C2H8ZnN2O4Te2 (P21/c), at 8 GPa by r2SCAN+rVV10 (remark: doubtful) => CBM effective mass 0.89 m_0